a hexagonal N1 V1(101̄0) slab (space group P6₃/mmc, no. 194) (4.8 Å slab) was studied in DFT-PBE, where its density of states within about 0.2 eV of the Fermi energy equals 0.912 states/eV per atom.
monoclinic Al1 Ga1 In1 N3 (space group P2₁, no. 4) was studied in HSE06@PBE, where its calculated VBM–CBM gap equals 3.05 eV.
Within DFT-PBE, the point defect V_Cr⁰ in triclinic Cr2 Li1 Na1 O4 (space group P1̄, no. 2) (32-atom cell, chemical potentials of the pure elements) is found to have an E_f of 3.58 eV.
Within PET-OMAD-S+D3(BJ) (machine-learned potential), rhombohedral Cd5 S1 Se2 Te2 (space group R3m, no. 160) is found to have a lowest Γ-point phonon frequency excluding acoustic modes (imaginary reported as negative) of 17.78 cm-1.
tetragonal Al1 Cd1 Ga1 Se4 (space group I4̄, no. 82) was studied in DFT (LDA), where its harmonic mean of the directional hole effective masses equals 0.287 m_e, its VRH shear modulus G equals 22.63 GPa, its Hill Young's modulus EH equals 57.55 GPa, its c11 equals 61.55 GPa, its c12 equals 27.97 GPa and its c13 equals 34.99 GPa.
hexagonal In1 Sc1 Se3 (space group P6₃/mmc, no. 194) was studied in DFT-PBEsol, where its V/N equals 26.1 Å³/atom.
Within BLYP, a tetragonal Co1 Fe1 Ni1(100) slab (space group I4mm, no. 107) (4.9 Å slab) is found to have a net magnetic moment μ of 1.68 Bohr magnetons per atom.
Within r2SCAN+rVV10, a L12-ordered Fe₃Pd(111) slab (6.4 Å slab) is found to have a density of states within about 0.2 eV of the Fermi energy of 1.049 states/eV per atom, a spin polarization P close to the Fermi level of -84.31 % and a maximum site-projected spin moment of 3.069 μ_B.
The point defect Sb_Sn (site 1 of 3) in orthorhombic Ge11 Sn5 (space group Pmm2, no. 25) (1 in every 10 substituted) was studied in DFT (r2SCAN) (remark: doubtful), where its substitution energy equals 0.51 eV.
Within DFT-PBEsol, a rhombohedral Al1 In1 O3(112̄0) slab (space group R3m, no. 160) (4.9 Å slab) is found to have a surface energy γ of 1.49 J/m^2.
The (110) surface of FeCo3B2 (space group Fmm2) (7.3 Å film) was studied in PET-OMat-S (machine-learned potential), where its surface energy γ equals 2.62 J/m^2.
Within optB86b-vdW, a zinc-blende GaN(110) slab (space group F4̄3m, no. 216) (15.9 Å slab) is found to have an EA of 4.40 eV. Experimentally, GaN (P63mc) has an electron affinity of 4.1 eV.
An atomically thin sheet of orthorhombic Cu2 O4 S1 (space group Fddd, no. 70) (1-layer-thick film) was studied in rVV10, where its cleaving energy equals 0.52 J/m^2.
monoclinic Bi2 Sb1 Sc1 Se2 Te4 (space group Pm, no. 6) was studied in SevenNet-0+D3(BJ) (machine-learned potential), where its lowest Γ-point phonon frequency excluding acoustic modes (imaginary reported as negative) equals 31.41 cm-1.
RuCoSi2 (space group P4/mmm) was studied in DFT-PBEsol, where its lowest Γ-point phonon frequency excluding acoustic modes (imaginary reported as negative) equals 132.7 cm-1.
Within DFT-PBEsol, monoclinic Ga3 In2 N5 (space group C2, no. 5) is found to have a harmonic mean of the directional hole effective masses of 0.201 m_e, a VRH shear modulus G of 79.95 GPa, a Hill Young's modulus EH of 206.4 GPa, a highest phonon frequency at q = 0 for the cell used in the calculation of 635.6 cm-1, a polycrystalline Poisson's ratio ν (Hill average) of 0.291 and a theoretical Vickers hardness (Hv, empirical model) of 12.07 GPa.
Within PET-MAD-S 1.6 (machine-learned potential), Cl substituting for Te in wurtzite CdTe (space group P63mc) (1 in 18) is found to have a substitution energy of -0.35 eV.
Within DFT-PBEsol, a neutral Si vacancy (site 2 of 5) in GeSi4 (space group Cm) (30-atom cell, Si-rich) (remark: doubtful) is found to have an E_f of 3.40 eV.
Within PET-OMAD-S (machine-learned potential), orthorhombic Cd4 Pd1 Pt1 Zn2 (space group Pmm2, no. 25) is found to have a V/N of 16.8 Å³/atom.
monoclinic Ge1 N2 O1 Si1 (space group P2₁, no. 4) was studied in hybrid DFT (HSE06) (remark: doubtful: it includes the strain energy of another functional's geometry), where its mixing energy relative to Si₂N₂O and Ge₂N₂O in the Cmc21 structure equals 2.560 meV per atom.
A neutral O vacancy (next to 2 Ge and 1 Si) in GeSiO4 (space group Cmmm) (under -1.5% of biaxial strain in the (001) plane ({001} on the underlying tetragonal axes), 24-atom cell, from the pure elements) was studied in PBEsol+D3(BJ) (remark: doubtful: it includes the strain energy of another functional's geometry), where its E_f equals 4.89 eV.
Within DFT-PBEsol, LiGaGe (space group P63mc) is found to have a formation energy from the elements of -0.28 eV per atom.
Within DFT (LDA), trigonal Ga3 In5 S4 Se2 Te2 (space group P3m1, no. 156) (remark: doubtful: it includes the strain energy of another functional's geometry) is found to have a formation energy from the elements of -0.50 eV per atom.
a B1 RbF(001) slab (8.6 Å slab) was studied in DFT-PBEsol, where its surface energy γ equals 0.24 J/m^2.